First-principles data

formula	space group	functional	result
monoclinic Sc4NBrCl4	#12	DFT (r2SCAN)	mean Bader charge on scandium atoms 1.56 e; mean Bader charge on nitrogen atoms -2.22 e; mean Bader charge on bromine atoms -0.79 e; mean Bader charge on chlorine atoms -0.81 e
PtAu2Bi4	Cmmm	r2SCAN+rVV10	mean Bader charge on platinum atoms -0.91 e; mean Bader charge on gold atoms -0.52 e; mean Bader charge on bismuth atoms 0.49 e
monoclinic Ca2Ir2Sn2B (calcium iridium tin boride)	#12	DFT (r2SCAN)	mean Bader charge on calcium atoms 1.44 e; mean Bader charge on iridium atoms -1.50 e; mean Bader charge on tin atoms -0.08 e; mean Bader charge on boron atoms 0.28 e
VMo7	R-3m	DFT (r2SCAN)	mean Bader charge on vanadium atoms 0.71 e; mean Bader charge on molybdenum atoms -0.10 e